Simulation summary

## CrCuO2 [Cmcm, no. 63], Pb substitutional on Cu (PbCu), 1 out of 8
PBEsol+DMFT results
largest persistent d-electron local moment in the paramagnet: 2.863 Bohr magnetons
largest unscreened (instantaneous) d-shell local moment: 3.019 Bohr magnetons

## ordered Cd0.8Zn0.2S [R3m, no. 160], (11-20) slab, 6.1 Å thick
HSE06 hybrid DFT results
theoretical minimum direct band gap: 2.818 eV

## CaRb2Br4 [C2/m, no. 12]
HSE06 hybrid DFT results
formation energy from the elements: -2.08 eV per atom

## Zr3O [P6322, no. 182], Pb substitutional on Zr (PbZr), 1 out of 18
vdW-DF2 results
remark: doubtful: it includes the strain energy of another functional's geometry
substitution energy E_sub: 1.47 eV

## Zr8Ge2C3N3 [P-3m1], neutral C-on-N antisite (site 2 of 2), 48-atom cell
r2SCAN meta-GGA results
density of states within about 0.4 eV of the Fermi energy: 0.278 states/eV per atom

## Rb2LiAs [Cmcm], (010) surface, 8.2 Å film
HSE06 hybrid DFT results
theoretical minimum direct band gap: 0.252 eV

## MoTe2 [P-6m2]
r2SCAN+rVV10 results
remark: doubtful
conduction-band effective mass: 0.60 mₑ

## In3RhMg3 [P63/mmc, no. 194], Ga substitutional on In (GaIn), 1 out of 12
LAK results
remark: doubtful: it includes the strain energy of another functional's geometry
substitution energy E_sub: 0.11 eV

## CrVCaB6 [Imm2, no. 44]
r2SCAN+rVV10 results
V/N: 9.3 A^3/atom

## MgIr2Sn2 [Pmmn], neutral Ir vacancy (8-fold site), 30-atom cell, from the pure elements
r2SCAN-L results
remark: doubtful: it includes the strain energy of another functional's geometry
formation enthalpy: 0.94 eV

## Ru2Mo3Nb4 [P-3m1, no. 164]
DFT (PBEsol) results
density of states within about 0.2 eV of the Fermi energy: 0.655 states/eV per atom

## ordered FeSi0.25Ge0.75 [Im-3m, no. 229]
SCAN results
formation energy from the elements: 0.00 eV per atom

## CoLaC2 [Cc, no. 9], (010) slab, 13.5 Å thick
WC results
remark: doubtful: it includes the strain energy of another functional's geometry
γ_surf: 1.37 J/m^2

## ordered Hg0.5Zn0.5Se0.25Te0.75 [Pm, no. 6], P substitutional on Se (PSe) (site 1 of 2), 1 out of 4
HSE06 hybrid DFT results
theoretical largest E_g near the Fermi energy: 0.551 eV
theoretical HOMO-LUMO gap: 0.000 eV

## Te4O4SeS3 [Cm]
MACE-MPA-0+D3(BJ) (machine-learned potential) results
V/N: 20.3 A^3/atom

## MnBa3Sb2O6 [P-3m1, no. 164]
PBEsol+DMFT results
theoretical band gap: 0.00 eV

## SnIn6Ca [P4/mmm, no. 123], neutral vacant In site (VIn) (site 1 of 2), relative to the pure elements, supercell of 32 atoms
DFT (PBEsol) results
remark: doubtful
formation enthalpy: 0.74 eV

## Al5Cu3Ru2 [C2/m, no. 12]
HSE03 results
theoretical band gap: 0.00 eV

## Ti3Zn2N [P4132], (001) surface, 5.1 Å film
DFT (PBEsol) results
density of states within about 0.2 eV of the Fermi energy: 1.106 states/eV per atom

## ordered K0.5Na0.5TaS3 [Cm, no. 8]
DFT-LDA results
remark: doubtful: it includes the strain energy of another functional's geometry
formation energy from the elements: -1.13 eV per atom

## AgS2 [Fmmm, no. 69], Cd substitutional on Ag (CdAg), 1 out of 10
r2SCAN+D3(BJ) results
density of states within about 0.4 eV of the Fermi energy: 0.178 states/eV per atom

## Ir2Ti [Cmmm, no. 65]
r2SCAN meta-GGA results
formation energy from the elements: -0.87 eV per atom

## Sn3Te4 [R-3m, no. 166], neutral Te interstitial (Te_i), supercell of 28 atoms, under tin-rich conditions
r2SCAN+rVV10 results
remark: doubtful
formation enthalpy: 1.05 eV

## Sr6SeTe5 [C2/m]
r2SCAN+SOC results
remark: doubtful: it includes the strain energy of another functional's geometry
formation energy from the elements: -2.08 eV per atom

## Sr4Mg4Ga3Sn [Pm]
r2SCAN meta-GGA results
formation energy from the elements: -0.43 eV per atom

## V2Nb2C3 [C2/m, no. 12], (001) slab, 5.0 Å thick
HSE06 hybrid DFT results
theoretical band gap: 0.00 eV

## BaMn2Al9 [P6/mmm]
SevenNet-0 (machine-learned potential) results
isotropic shear modulus μ (Hill approximation): 23.62 GPa
modulus of elasticity (Hill average): 64.31 GPa
elastic modulus C11: 117.3 GPa
elastic modulus C12: 83.15 GPa
elastic modulus C13: 54.54 GPa
elastic modulus C33: 92.93 GPa

## Ag3Te [P63/mmc]
DFT (PBEsol) results
density of states within about 0.2 eV of the Fermi energy: 0.206 states/eV per atom

## CrB-type HfAl [Cmcm], (110) surface, 6.2 Å film
vdW-DF-cx results
remark: doubtful: it includes the strain energy of another functional's geometry
γ_surf: 2.39 J/m^2

## Sn7Pd4Sr3 [P-1, no. 2], neutral vacant Sn site (VSn) (12-fold site), relative to the pure elements, supercell of 28 atoms
SevenNet-l3i5 (machine-learned potential) results
formation enthalpy: 0.66 eV

## Zn3BeSe4 [I-42m, no. 121], (100) slab, 11.0 Å thick
HSEsol results
theoretical band gap: 1.85 eV

## Mn2MgO8, nanosheet
DFT (PBEsol) results
electron affinity: 6.48 eV